Simulation summary

HSE06 on r2SCAN+rVV10 geometries predicts that C in place of N at the 180° domain wall on (10-10) in wurtzite AlN (the zigzag inversion boundary IDB*, charge -1, one defect per 185 Å² of wall, wall moving held flat) (remark: not checked against measurements; uncorrected for its images' field, which can attract the wall) has a barrier to the wall stepping through the defect in the more favorable direction of 5.595 eV, a barrier to the wall stepping through the defect in the less favorable direction of 5.686 eV, an overall migration barrier of the domain wall past the defect in the easier direction of 5.977 eV and an Ea for domain-wall motion past the defect (overall, hard direction) of 5.997 eV.
RPBE ΔSCF on r2SCAN+rVV10 geometries gives a C atom (bonded to 2 H and 2 C; one of 2 alike) of intact adsorbed BuSH on clean Mo(110) surface (at a coverage of 0.89/nm²) (remark: its lab check passed, but had no case like this; at best metastable, as a reacted form is lower; the hole is probably overscreened in this small cell; a charge-transfer final state, so the main line may lie higher) a C 1s core-level binding energy relative to EF (calibrated against one experimental peak) of 285.20 eV.
r²SCAN predicts that the C-O pair (interstitial C and O off-centre on a vacant Ir site) in Ir in Fm-3m (108-site supercell) (remark: not checked against measurements; may include binding to the vacancy beside O; the interaction reaches far, so further shells and periodic images may matter; only an order of magnitude, with no vibrational entropy) has a log10 of the equilibrium association constant K = [XY]/([X][Y]) in dilute solution at 100 °C (pair and free-solute concentrations per host atom) of 16.7 and a log10 of the equilibrium association constant K = [XY]/([X][Y]) in dilute solution at 400 °C (pair and free-solute concentrations per host atom) of 9.5.
HSE06-D3(BJ)//r2SCAN+rVV10 gives the reaction O-H* + Ru(cymene)(chd) → O-Ru(cymene)(chd·H)* (Ru(cymene)(chd) = (1,3-cyclohexadiene)(p-cymene)ruthenium) on a-TiO2 with a surface OH coverage of 4.1 per nm² (1.46 nm² supercell) (remark: not checked against measurements; one patch of a glass that a learned potential made) a ΔE_rxn (separated reactants → adsorbed products) of -1.92 eV.
HSE06 on r2SCAN geometries gives an In atom (bonded to 5 O at 2.07 to 2.26 Å) in amorphous 2:1:1 indium-gallium-zinc oxide (quenched sample no. 3, free of defects) (remark: such values missed their lab check, which had only other elements; a learned potential made the glass) a ¹¹⁵In nuclear quadrupole coupling constant (C_Q) of -74 MHz.
transition-state theory on rev-vdW-DF2//r2SCAN+rVV10 predicts that RuO4 adsorbed on a full inhibitor layer of C6H6 (bound by C6H6 → C6H6*; 2.5 per nm²), less one molecule per cell, on bare Ru(0001) (1.57 nm² cell, gas at 10 Pa) (remark: not checked against measurements; with estimated vibrations) has a common logarithm of the fraction of sites occupied by the intact molecule at equilibrium at 250 °C, disregarding reactions of 0.0.
ωB97M-V//ωB97X-D3(BJ) predicts that the gas-phase ion-pair formation e⁻ + HfF(NMe2)2 → HfF(NMe2)⁺ + NMe2⁻ + e⁻ (remark: not checked against measurements) has an Eth (thermochemical, 0 K) of 9.85 eV.
r2SCAN with HSE06 band edges + a polaron self-interaction correction gives La substituting for Ta in LiNbO3-type lithium tantalate (remark: less sure for a partly filled d or f shell; the host's gap is unsure) a (-1/+2) defect level above the top of the valence band of 1.35 eV, a (-1/+2) defect level below the bottom of the conduction band of 4.08 eV, a (-2/-1) defect level above the top of the valence band of 1.54 eV and a (-2/-1) defect level below the bottom of the conduction band of 3.90 eV.
transition-state theory on ωB97M(2)//PBE0-D3(BJ) gives the gas-phase reaction B(NEtMe)3 + NH3 → B(NH2)(NEtMe)2 + HNEtMe (remark: not checked against measurements; the barrier from the reactants' complex may be much higher) a log10 of the rate per molecule in s⁻¹ at a co-reactant partial pressure of 100 Pa and 200 °C of -11.6, a log10 of the rate per molecule in s⁻¹ at a co-reactant partial pressure of 100 Pa and 300 °C of -9.1 and a log10 of the rate per molecule in s⁻¹ at a co-reactant partial pressure of 100 Pa and 400 °C of -7.4.
r2SCAN+rVV10 predicts that the (11-20) 180° domain wall in wurtzite Zn0.917Cd0.083O (armchair IDB, one randomly generated alloy supercell, N = 240 sites) has a mean Zn bond length inside a domain of 1.970 angstrom, a mean Cd bond length inside a domain of 2.165 angstrom, a Zn mean bond length (domain wall) of 1.968 angstrom and a Cd mean bond length (domain wall) of 2.167 angstrom.
GGA-PBEsol gives interstitial B at the (103)[010] symmetric tilt grain boundary in C11b WSi2 (solute coverage of one atom per 1.00 nm²) (remark: not checked against measurements) a segregation energy of the most favorable segregation site, with respect to an interstitial site in bulk WSi2 (negative for binding) of -1.79 eV.
PBEsol on HSE06 geometries predicts that a vacant Si site in low quartz (silica) (charge -1, spin 1/2, about C1 symmetry, nucleus: O with 1 O at 1.44 Å and 1 Si at 1.74 Å, part of the defect, 2.92 Å from the atom with the most spin) (remark: this charge is never the stable one) has an isotropic ¹⁷O hyperfine constant A_iso of -3.66 MHz, a uniaxial hyperfine constant b of the oxygen-17 nucleus (A∥ = a + 2b) of -15.7 MHz, a ¹⁷O quadrupole coupling constant of -18.8 MHz and an integrated spin magnetization in the atom's Voronoi volume of 0.090 electrons.
r²SCAN predicts that an ordered alloy formed by replacing 1 out of every 8 As atoms with Sb in gallium arsenide in F-43m (electrically neutral F-43m cell of Ga8As7Sb, shear loading along [11-2] on (111), fully relaxed apart from the imposed shear) has a strain normal to the shear plane at 21% shear strain of 0.2 %, a strain normal to the shear plane at 24.5% shear strain of 0.1 %, a strain normal to the shear plane at 28% shear strain of -0.1 %, a strain normal to the shear plane at 31.5% shear strain of -0.4 %, a strain normal to the shear plane at 35% shear strain of -0.7 % and a strain normal to the shear plane at 38.5% shear strain of -1.0 %.
ωB97M-V/SMD//B3LYP-D4 predicts that the aqueous cleavage of the Si-N bond of SiH2(NH2)-NHSiH3 (a cluster model of hydrogen-rich nitride or polysilazane) by F⁻ (3 further explicit waters, etchant at 1 mol/L, associative path) (remark: this method missed its lab check; ωB97M-V's Si-N barriers are far below those from measured etch rates) has a maximum Gibbs energy rise from the reactants or any minimum to a later transition state at 25 °C of 68.7 kJ mol⁻¹, a log10 of the Eyring rate constant per bond (s⁻¹) at 25 °C and 1 M etchant of 0.8 and a log_10 of the second-order transition-state theory rate constant per bond in M⁻¹ s⁻¹ (25 °C, dilute limit) of 0.8.
ωB97X-D3(BJ) gives gaseous CBr2I⁺ (singlet, cation of: dibromoiodomethyl radical) an E_ZPE of 0.175 eV.
RPBE gives the La atom adsorbed on La-terminated C15-Al2La(100) (without reconstruction, thermodynamically most stable termination) (remark: the same calculation in r2SCAN missed its lab check on pure metals' adatoms; its lowest form is La on Al's site plus Al adatom; uses lower magnetic states in which it wasn't relaxed; this ideal face wouldn't be stable in equilibrium) a diffusion barrier along the slower of two orthogonal surface directions of 0.89 eV, an activation energy of diffusion, formation plus migration (along the slower of two perpendicular surface axes, stoichiometric crystal at 300 °C) of 1.29 eV, a migration barrier counted from the lowest metastable state on its path (along the slower of two perpendicular surface axes) of 0.78 eV, a saddle-point energy relative to the unreconstructed defect (along the slower of two perpendicular surface axes) of 0.78 eV, a migration energy barrier ΔEm for the faster of two perpendicular axes in the surface plane of 0.25 eV and an activation energy of diffusion, formation plus migration (along the faster of two perpendicular surface axes, stoichiometric crystal at 300 °C) of 0.65 eV.
r2SCAN+rVV10 gives the polar o-phase of HfO2 (Pca2₁) ((111) growth plane, 0% biaxial strain) an average QTAIM atomic charge of Hf of 2.73 e and an average QTAIM atomic charge of O of -1.37 e.
PW6B95-D3(BJ)//ωB97X-D3(BJ) gives the reactant complex of the gas-phase reaction CoCp(CO) + SiF(OH)(OSiH3)2 → CoH(OSiF(OSiH3)2)Cp(CO) (triplet; second reactant: a molecular model of a silanol beside a fluoride; surface modeled: silica) (remark: not checked against measurements) a relative enthalpy at 298 K (vs. separated reactants) of -46.8 kJ mol⁻¹.
dielectric-dependent range-separated hybrid r2SCAN predicts that substitutional Sn–S vacancy complex, with Sn at the Mo site, in freestanding monolayer 2H-MoS2 (remark: such values missed their lab check) has a (0/+1) defect level above the top of the valence band of 0.58 eV, a (0/+1) defect level below the bottom of the conduction band of 2.18 eV, a (+1/0) transition level referenced to vacuum of -6.08 eV, a (-1/0) defect level above the top of the valence band of 1.47 eV, a (-1/0) defect level below the bottom of the conduction band of 1.28 eV and a (0/-1) transition level referenced to vacuum of -5.19 eV.
PW6B95-D3(BJ)//ωB97X-D3(BJ) gives the gas-phase abstraction Ru(PhEt)(chd) + OH → Ru(cyclo[C(CHCH3)CHCHCHCHCH])(chd) + H2O (PhEt: ethylbenzene, chd: 1,3-cyclohexadiene) (remark: the same calculation in ωB97M-V missed its lab check on transition metals' reaction enthalpies) an enthalpy of reaction at 298 K of -121.7 kJ mol⁻¹.
r2SCAN ΔSCF on r2SCAN+rVV10 geometries gives an I atom (bonded to Si of the surface) of reacted SiH2I2 (split into H2ISi (on Ge and Si) and I (on Si)) on clean p(2×2)-reconstructed Si0.5Ge0.5(100) surface with asymmetric dimers (at a coverage of 0.82/nm²) (remark: its lab check passed, but had no case like this; one random arrangement of the alloy; other products may be lower) an I 3d5/2 core-electron binding energy (CEBE) from the adsorbate-free substrate's vacuum level on a scale anchored to one measured line of 624.55 eV.
r²SCAN predicts that Cu2GaSr in R-3m (structure optimized with r2SCAN) has a Sharvin conductance per unit area through the (0001) plane of 0.235 ×10¹⁵ S/m², a Sharvin conductance per unit area through the (10-10) plane of 0.740 ×10¹⁵ S/m², a Sharvin conductance per unit area through the (11-20) plane of 0.726 ×10¹⁵ S/m² and a Sharvin conductance per unit area through the (10-11) plane of 0.723 ×10¹⁵ S/m².
r²SCAN gives Zn migration by the vacancy mechanism in TiSi2 in Fddd (on Si's site, paired with a vacancy of Si, axes a < b < c) (remark: this method missed its lab check) a Q at fixed vacancy concentration of 0.66 eV.
CCSD(T)//ωB97X-D3(BJ) gives the gas-phase ion-pair formation e⁻ + GaMe(OH2) → Ga(OH2)⁺ + CH3⁻ + e⁻ (remark: not checked against measurements) an Eth (thermochemical, 0 K) of 7.76 eV.
r2SCAN on r2SCAN+rVV10 geometries gives the reaction Si-O + H2 → Si-H + H-O of one molecule with one Si-O bond in organosilicate glass (SiCOH) with one methyl group to each Si (modelled as Si22C22O33H66) (at one 1.63 Å bond picked for a low transition state, with the attacked Si bonded to 3 O and 1 C, and the leaving O to 2 Si at an angle of 132° to the bond) (remark: not checked against measurements; the glass is a bond-switching model) an encounter complex energy relative to the infinitely separated molecule and glass of -0.03 eV.
optB88-vdW//r2SCAN+rVV10 gives the reaction N-H* + MoCp2H2 → N-MoH(C5H5)2* + H2 (MoCp2H2 = bis(cyclopentadienyl)dihydridomolybdenum) on a-Si3N4 with 4.3 NH2/nm² and 4.3 NH/nm² (1.16 nm² supercell) (remark: not checked against measurements; its edge-sharing tetrahedra may be unusually reactive; one patch of a glass that a learned potential made; the slab has a lower form) a ΔE_rxn (separated reactants → adsorbed products) of -0.24 eV, a reaction energy including product desorption, relative to the separated reactants of -0.09 eV, a reaction energy from the separated reactants to the separated products, with the surface annealed of -0.32 eV and an energy of desorption of the volatile product of 0.15 eV.
BEEF-vdW on rev-vdW-DF2 geometries gives an ordered monolayer of the thiol C12H10S (R-SH → RS* + ½ H2, R = biphenyl-4-yl) on bare W(110) surface (Γ = 4.04 molecules nm⁻², 2/cell) (remark: not checked against measurements) a monolayer formation energy per molecule from the uncoated substrate and the vapor (negative values favorable) of -2.52 eV and a work function of the unfunctionalized surface of 5.07 eV.
HSE predicts that Ge substituting for Te in paratellurite (tellurium dioxide) (remark: the host's gap may be too narrow) has a (-2/0) defect level above the top of the valence band of 2.71 eV and a (-2/0) defect level below the bottom of the conduction band of 1.50 eV.
PBEsol on HSE06 geometries predicts that Nb at a substitutional site in diamond cubic silicon in Fd-3m (charge 0, spin 1/2, about D2d symmetry, nucleus: Nb with 4 Si at 2.51 to 2.52 Å, part of the defect and with the most spin) (remark: transition-metal guests' couplings missed their lab check; the orbital term is left out, and may be large) has an axial part (A∥ − A_iso)/2 of the niobium-93 hyperfine tensor of -51.0 MHz.
RPBE//rev-vdW-DF2 predicts that CHCHC* → CHC* + CH* over the Si-terminated (011) facet of PtSi (b < a < c) has an intrinsic activation energy of the surface step, from the adsorbed reactant of 1.97 eV.
r²SCAN gives a Ga atom (bonded to 4 O; 3.51 Å from the defect) at interstitial H (charge -1; as a hydroxyl; nearest metals Ga at 2.4 Å, Zn at 2.6 Å, In at 2.9 Å, Zn at 3.0 Å and Zn at 3.0 Å) in amorphous In-Ga-Zn oxide (In:Ga:Zn = 1:3:2) (remark: not checked against measurements; a learned potential made the glass; metals trap two of the electrons, and in HSE06 such forms are almost never as stable as charge +1; includes a lasting rearrangement of the glass; without the cell's charged background, about 0.2 eV higher per unit of positive charge; with the core hole its sign may differ) a Ga 1s binding energy shift in the initial-state approximation, relative to the Ga mean in the pristine film of -0.17 eV and a Ga 1s binding energy shift in the initial-state approximation, relative to the same atom without the defect of 0.04 eV.
HSE06 ΔSCF on r2SCAN geometries predicts that a N self-interstitial paired with Ge substituting for Al in wurtzite aluminum nitride (charge 0, atom: Ge with 4 N at 1.75 to 1.89 Å, part of the defect) (remark: such values missed their lab check) has a Ge 2p BE shift referenced to the germanium-on-aluminum defect with charge +1 of -1.01 eV.